## Sc5IrNi4 in P4/mmm, tetragonal
GGA-PBEsol results
C33: 179.0 GPa
C44: 58.43 GPa
Poisson's ratio ν_H in the Hill approximation: 0.323
polycrystalline longitudinal elastic wave velocity v_l: 5.326 km s⁻¹
transverse wave speed c_T in a polycrystalline solid: 2.723 km s⁻¹
Θ_D (elastic): 364.7 K

## TaPt (110) in P4/mmm, tetragonal, 17.8 Å thick
optB86b-vdW results
remark: doubtful: it includes the strain energy of another functional's geometry
surface energy: 2.91 J/m2

## AuGaTe2 in Ibam, orthorhombic, ultrathin sheet, 1 monolayer
HSE06+D3(BJ) results
electron affinity χ: 3.93 eV

## Hf2Si, (10-10)-oriented film, ca. 12 Å thick, outermost hafnium exchanged for zirconium
r²SCAN results
theoretical band gap: 0.00 eV

## ordered HfS0.75SeTe0.25 in P3m1, trigonal, substitutional Zr on the Hf site (Zr_Hf) (site 2 of 4), 25% Zr-doped
r2SCAN+D3(BJ) results
a: 3.737 angstrom
lattice parameter c: 24.66 angstrom
average distance from the dopant site to its 6 nearest neighbors: 2.629 angstrom
lattice volume change on a per-atom basis: 0.416 %

## FeCo2Ni (11-20) in R3m, rhombohedral, 6.2 Å thick
r²SCAN results
magnetic moment: 1.87 μB/atom

## HfAuN in R-3m, rhombohedral
r2SCAN+rVV10+SOC results
remark: doubtful: it includes the strain energy of another functional's geometry
formation enthalpy: -1.22 eV atom⁻¹

## ordered HgS0.25Te0.75 in P-4m2, tetragonal, substitutional Ag on the Hg site (Ag_Hg) (next to 4 Te), sublattice concentration 1/16
GGA-PBEsol results
remark: doubtful
total magnetic moment per cell: 0.243 μB
maximum spin magnetic moment on a single atom: 0.026 μB

## T2-Ta5B2Si in I4/mcm, neutral Si-on-B antisite, 32-atom cell, from the pure elements
SCAN+rVV10 results
remark: doubtful: it includes the strain energy of another functional's geometry
energy of formation: 0.34 eV

## ordered In2.5Al0.5NAs2 in P3m1, trigonal, substitutional Si on the As site (Si_As) (site 1 of 4), sublattice concentration 1/12
MS0 results
electronic DOS in a window of about ±0.4 eV centered on the Fermi energy: 0.119 states/eV per atom

## ordered LiIn2BiSe0.5S1.5 in C2, monoclinic
BEEF-vdW results
remark: doubtful: it includes the strain energy of another functional's geometry
energy relative to the composition-weighted average of LiIn2BiSe2 and LiIn2BiS2 in their I-4m2 forms: 0.436 meV/atom

## SbBrCl3 in P1, triclinic, substitutional S on the Br site (S_Br) (site 1 of 2), sublattice concentration 1/6
HSE06+D3(BJ) results
theoretical E_LUMO − E_HOMO: 1.968 eV
total magnetic moment per cell: 1 μB
maximum spin magnetic moment on a single atom: 0.659 μB